At the r²SCAN level, an H atom (neighbours Ga at 1.67 Å (which has 4 O), In at 2.00 Å (5 O); nearest O at 2.46 and 2.53 Å) at an O vacancy holding one H (charge 0; as H on metal; the missing O was bonded to 3 In and 1 Ga; nearest metals Ga at 1.9 Å, In at 2.3 Å, In at 2.5 Å, In at 2.8 Å and In at 2.9 Å) in low-density amorphous InGaZnO4 (5.53 g/cm³) (remark: a learned potential made the glass; this form is never the stable one in HSE06) shows a s-orbital spin population in the atom's PAW sphere of 0.006 electrons. According to transition-state theory on r2SCAN+rVV10, MoO2Cl2 adsorbed on a full inhibitor layer of 2,2,6,6-tetramethyl-3,5-heptanedione (enol) (bound by Hthd + OH* → C11H19O2* + H2O; 1.4 per nm²) on a-SiO2 slab with 4.1 surface OH per nm² (1.45 nm² surface unit cell, gas-phase pressure of 10 Pa) (remark: not checked against measurements; one patch of a glass that a learned potential made; the reference layer relaxed to a lower form; the slab has a lower form; with estimated vibrations) has a lg θ_eq for molecular adsorption at 400 °C, with no reactions considered of -8.8.